Crystal, Symmetry, Case, Functional, Remark, Result
aqueous [AsO(OH)2]⁻, -, "trigonal pyramidal, singlet", B3LYP-D4/C-PCM with no outer waters, -, length of the terminal As–oxo bond 1.701 angstrom; As–O(hydroxo) bond length 1.879 angstrom
alpha-quartz germanium dioxide, -, "H_i defect, charge state 0, total spin 1/2, approximate point group C1", r²SCAN on HSE06 geometries, this charge is never the stable one, total spin-up minus spin-down population of the Ge atoms 0.50 electrons; total spin-up minus spin-down population of the H atoms 0.02 electrons; total spin-up minus spin-down population of the O atoms 0.48 electrons
bare Ru(0001) surface, -, "band of the Ru-S stretch of S bonded to C and three Ru (the lower in wavenumber of 2 such; one mode per cell) at the reacting site after the step EtSH → SEt* + H* (EtSH dissociates at a bond to H), in-plane cell area of 1.0 nm²", r²SCAN+rVV10, the product may have lower forms, mean internuclear distance r of the bonds taking part in the stretch 2.285 angstrom; longitudinal interatomic force constant (Cartesian IFC) of the bond 8.2 eV/Å²; share of the assigned vibration in the band 73 %
hexagonal tantalum nitride, #187, "random distribution of H on the N sublattice, c = 11.8/100 per lattice site, or 24% relative to N sites only, static ions, directional average", PBEsol + Kubo-Greenwood, "not checked against measurements; unreliable and perhaps mostly an artifact, as the method gives even the perfect crystal a sizable resistivity; the host has few or slow carriers, so it may be off severalfold; many defects may have changed form on relaxing; not fully relaxed", residual (zero-temperature) resistivity 389 micro-ohm cm; residual electrical resistivity normalized by defect concentration 33 μΩ cm per % of sites
gaseous TaBr2, -, name: tantalum dibromide, binary-encounter-Bethe (BEB) theory on Hartree-Fock orbitals with an ωB97M-V threshold, not checked against measurements; Hartree-Fock's electronic state may differ from DFT's; a ground state's spin is unsure, Maxwellian electron-impact ionization rate coefficient at Te = 2 eV 9.2e-16 m³/s; Maxwellian electron-impact ionization rate coefficient at Te = 3 eV 5.6e-15 m³/s; Maxwellian electron-impact ionization rate coefficient at Te = 5 eV 2.9e-14 m³/s; Maxwellian electron-impact ionization rate coefficient at Te = 10 eV 1.2e-13 m³/s
a-Si3N4 slab terminated by NH2 (4.3 nm⁻²) and NH (4.3 nm⁻²), -, "reaction [C7H5O2]* + MoCl5 → Cl* + [C7H5O2]MoCl4 at a full inhibitor layer of benzoic acid (bound by PhCOOH + NH2* → C7H5O2* + NH3; 4.3 per nm²), less one molecule per cell,, A = 1.16 nm² per cell", r²SCAN+rVV10, one patch of a glass that a learned potential made; the slab has a lower form, QTAIM charge of the reacting Si atom at the transition state 3.08 e; QTAIM charge of the reacting O atom at the transition state -1.24 e; QTAIM charge of the reacting Mo atom at the transition state 2.07 e; QTAIM charge of the reacting Cl atom at the transition state -0.54 e
CHNH* → HCN* + H* on Si-terminated TiSi(210) (b < c < a), -, -, rev-vdW-DF2, -, "dTS(N-H), breaking bond 1.46 angstrom; absolute value of the transition-state imaginary frequency, frozen slab 1307 cm-1; net Bader charge of the adsorbate at the transition state -1.88 e; zero-point vibrational energy correction to the forward reaction barrier -0.22 eV"
Mo(111) with adsorbed AlBr3, -, -, RPBE//rev-vdW-DF2, "the same calculation in rev-vdW-DF2 missed its lab check on binding energies; some starts fell apart, so it may be short-lived", "adsorption Gibbs free energy ΔG_ads(T, p) at T = 200 °C and p = 10 Pa, harmonic approximation -1.74 eV; adsorption Gibbs free energy ΔG_ads(T, p) at T = 300 °C and p = 10 Pa, harmonic approximation -1.48 eV; adsorption Gibbs free energy ΔG_ads(T, p) at T = 400 °C and p = 10 Pa, harmonic approximation -1.22 eV"
H(ads) as an atomic adsorbate on Si-terminated Mo3Si(110), -, -, rev-vdW-DF2, this method missed its lab check, formation energy w.r.t. H2 gas -0.09 eV
α-quartz silica, #154, "C_O–Mg_Si pair, charge -1, spin 1/2, about C1 symmetry, nucleus: O with 1 C at 1.40 Å and 1 Si at 1.60 Å, 1.4 Å from the atom with the most spin", hybrid DFT (HSE06), -, ¹⁷O principal hyperfine coupling constant (smallest in magnitude) 4.52 MHz; intermediate-magnitude principal value of the ¹⁷O hyperfine tensor 5.44 MHz; principal component of A(¹⁷O) with the largest absolute value -44.6 MHz; core-polarisation term of the isotropic ¹⁷O HFCC 12.6 MHz
outward migration of atomic oxygen at the silicon-terminated (111) surface of CoSi2, -, "most weakly bound atom of a 4.0 atoms/nm² O adlayer (2 per cell), the rest remaining adsorbed, from its most stable site at a depth of 2.58–5.16 Å to its most stable subsurface site within 2.58 Å of the surface", rev-vdW-DF2, "not checked against measurements; the thin clean slab is slightly more stable with its upper planes slid; a whole plane shifted sideways, so it may depend on the slab's size", pre-exponential factor at 300 °C 7.2e+12 s⁻¹
the reaction CCHCC* → CCHC* + C* on Rh(211), -, -, rev-vdW-DF2, this method missed its lab check, reaction barrier measured from the adsorbed reactant 0.91 eV